First-principles data

[r2SCAN molecular dynamics] copper (111) (clean starting surface, added chlorine coverage 6.1 nm⁻²), recoil ejection of CuCl from the surface, kick along the outward normal to the group CuCl as a whole with ligands that it shared with its neighbours, which has 9 Cu-Cu and 2 Cl-Cu bonds to the surface and whose Cu lies 1.86 Å below the highest atom, 0.66 nm² cell at 0 K, one trajectory after a recoil of 6.766 eV: force pulling the CuCl back (at 15.18 fs) = 1.63 eV/Å, force pulling the CuCl back (at 30.37 fs) = 1.58 eV/Å, force pulling the CuCl back (at 45.85 fs) = 1.60 eV/Å, force pulling the CuCl back (at 62.72 fs) = 1.18 eV/Å, force pulling the CuCl back (at 81.31 fs) = 1.09 eV/Å, force pulling the CuCl back (at 103.49 fs) = 0.90 eV/Å